Q: What does SevenNet-0 (machine-learned potential) give for Ti2ZrNbO8 (I-4m2)?
A: The lowest zone-center optical phonon frequency (negative if imaginary) is 71.69 cm^-1.

Q: What does MACE-MPA-0 (machine-learned potential) give for La2MoSbS2 (P-4m2)?
A: The lowest zone-center optical phonon frequency (negative if imaginary) is 31.02 cm^-1.

Q: What does PBEsol give for orthorhombic PbCl2 (under uniaxial strain of -0.8% in the [100] direction)?
A: The lowest zone-center optical phonon frequency (negative if imaginary) is 24.32 cm^-1, the average high-frequency dielectric constant is 5.213 and the static refractive index n(0) averaged over directions is 2.283.
Experimentally, unstrained PbCl2 (Pnma) has an electronic permittivity of 4.5 (square of refractive index) and a refractive index of 2.199 (298 K).

Task: estimate the PBE result for PtZrSi (F-43m) (-1% equibiaxial strain in (001)).
Answer: lowest zone-center optical phonon frequency (negative if imaginary) 208.0 cm^-1

Task: estimate the PBE result for Hg2SSe (P3m1).
Answer: lowest zone-center optical phonon frequency (negative if imaginary) 21.55 cm^-1

Q: What does rev-vdW-DF2 give for an ultrathin sheet of PtSSe?
A: The lowest zone-center optical phonon frequency (negative if imaginary) is 202.8 cm^-1.

Q: What does MACE-MPA-0 (machine-learned potential) give for Cu2Co (P-3m1)?
A: The lowest zone-center optical phonon frequency (negative if imaginary) is 94.82 cm^-1.

Task: estimate the SevenNet-l3i5 (machine-learned potential) result for Al6CoRu3 (P3m1).
Answer: lowest zone-center optical phonon frequency (negative if imaginary) 64.99 cm^-1

Task: estimate the PET-OMAD-S (machine-learned potential) result for Al2In2NSb3 (R3m).
Answer: lowest zone-center optical phonon frequency (negative if imaginary) -157.8 cm^-1

Task: estimate the r2SCAN result for fluorite-type LuH2 (Fm-3m) (-1% biaxial strain in the (001) plane) (remark: doubtful).
Answer: lowest zone-center optical phonon frequency (negative if imaginary) 965.3 cm^-1

Q: What does LDA give for ordered Mg0.5Zn0.5O (P-4m2)?
A: The lowest zone-center optical phonon frequency (negative if imaginary) is 183.8 cm^-1.

Task: estimate the MACE-MPA-0 (machine-learned potential) result for LaBiGa2O6 (R32).
Answer: lowest zone-center optical phonon frequency (negative if imaginary) -124.3 cm^-1

Task: estimate the MACE-MPA-0 (machine-learned potential) result for beta-ZnNi (Pm-3m) (under uniaxial strain of -3.6% in the [001] direction).
Answer: lowest zone-center optical phonon frequency (negative if imaginary) 206.7 cm^-1

Task: estimate the PET-OMat-S (machine-learned potential) result for Ta3WO8 (Cmmm).
Answer: lowest zone-center optical phonon frequency (negative if imaginary) 102.2 cm^-1

Task: estimate the PET-OMat-S (machine-learned potential) result for SrSnO3 (Imma) (-3% biaxial strain in the (001) plane).
Answer: lowest zone-center optical phonon frequency (negative if imaginary) 83.91 cm^-1

Q: What does PET-OMAD-S+D3(BJ) (machine-learned potential) give for InAgCl4 (C2/m) (-1.5% equibiaxial strain in (100))?
A: The lowest zone-center optical phonon frequency (negative if imaginary) is 38.99 cm^-1.

Q: What does PET-OMat-S (machine-learned potential) give for an ultrathin sheet of SnZrSe4 (biaxial in-plane strain ε = +1.2%)?
A: The lowest zone-center optical phonon frequency (negative if imaginary) is 16.54 cm^-1.

Task: estimate the PBEsol result for Ruddlesden-Popper SnSr2O4 (I4/mmm) (+2.4% equibiaxial strain in (100)).
Answer: lowest zone-center optical phonon frequency (negative if imaginary) 62.15 cm^-1

Q: What does PBEsol give for Ga2O3 (P3121)?
A: The lowest zone-center optical phonon frequency (negative if imaginary) is 76.80 cm^-1, the average high-frequency dielectric constant is 3.583 and the static refractive index n(0) averaged over directions is 1.893.
Measurements on Ga2O3 (C2/m) find a refractive index of 1.93. Measurements on Ga2O3 (β, C2/m) find an electronic permittivity of 3.6.

Task: estimate the PET-OMat-S (machine-learned potential) result for In4C3N (Pm-3m).
Answer: lowest zone-center optical phonon frequency (negative if imaginary) 118.0 cm^-1

Q: What does PBE give for InScYN3 (P3m1) (fixed YScGaN3 cell)?
A: The lowest zone-center optical phonon frequency (negative if imaginary) is 123.2 cm^-1 and the average high-frequency dielectric constant is 9.091.

Q: What does PET-OMat-S (machine-learned potential) give for Pt9Re (P-6m2)?
A: The lowest zone-center optical phonon frequency (negative if imaginary) is 15.73 cm^-1.

Q: What does PET-OMat-S (machine-learned potential) give for ordered Zr0.25Hf0.75Si (Pmm2) (remark: doubtful: it relaxed to a cell whose proportions differ from the given one's by over 8%)?
A: The lowest zone-center optical phonon frequency (negative if imaginary) is -96.82 cm^-1.

Q: What does GFN1-xTB (tight binding) give for ordered Si0.125Ge0.875 (Amm2) (under uniaxial strain of -1% in the [010] direction)?
A: The lowest zone-center optical phonon frequency (negative if imaginary) is 47.59 cm^-1.

Q: What does MACE-MPA-0 (machine-learned potential) give for NiSi (Pmmn) (+2.4% uniaxial strain along [010]) (remark: doubtful: it relaxed to a cell whose proportions differ from the given one's by over 8%)?
A: The lowest zone-center optical phonon frequency (negative if imaginary) is 150.8 cm^-1.

Task: estimate the PBEsol result for AlSc2N3 (Immm) (+4.5% [001]/[100] shear strain).
Answer: lowest zone-center optical phonon frequency (negative if imaginary) 115.9 cm^-1

Q: What does PET-OMat-S (machine-learned potential) give for Ga2InLuO6 (P-3m1) (-2% equibiaxial strain in (0001))?
A: The lowest zone-center optical phonon frequency (negative if imaginary) is 74.78 cm^-1.

Task: estimate the MACE-MPA-0 (machine-learned potential) result for TiFeLa2S6 (Fm-3m).
Answer: lowest zone-center optical phonon frequency (negative if imaginary) -164.1 cm^-1

Q: What does SevenNet-0 (machine-learned potential) give for alpha-GeTe (-1.5% equibiaxial strain in (11-20))?
A: The lowest zone-center optical phonon frequency (negative if imaginary) is 73.99 cm^-1.

Q: What does optB88-vdW give for 1T-SnSe2 (P-3m1)?
A: The lowest zone-center optical phonon frequency (negative if imaginary) is 116.9 cm^-1.

Q: What does PBE give for CuPt-type In0.5Ga0.5As (-1.5% (0001) biaxial strain, out-of-plane dimension fixed)?
A: The lowest zone-center optical phonon frequency (negative if imaginary) is 46.40 cm^-1.

Task: estimate the PBE result for B2 AlPd (Pm-3m) (+1.6% uniaxial strain along [110], other dimensions held).
Answer: lowest zone-center optical phonon frequency (negative if imaginary) 205.7 cm^-1